DFT results

With HSE06 on r²SCAN+rVV10 geometries, we obtain for an isolated slab with 4 metal-atom layers built from bulk ferroelectric Pca21 HfO₂ in the (010) orientation (polar axis ∥ c, double-sided H₂O adsorption at 2 per 26 Å² per face) (remark: not checked against measurements; sensitive to the arrangement of H) an abs. face-to-face vacuum-level offset of 0.00 eV and an ionisation energy minus that of the adsorbate-free film (taken from the bulk valence band edge, mean of both sides) of -0.55 eV.
With PBEsol on r²SCAN+rVV10 geometries, we obtain for a slab model of the monoclinic ZrO₂ (1̄01) surface (P21/c, free-standing, 8 cation layers) (with 3 adsorbed HCl per face in a 35 Å² surface unit cell) (remark: not checked against measurements; sensitive to the arrangement of H) an abs. face-to-face vacuum-level offset of 0.01 eV.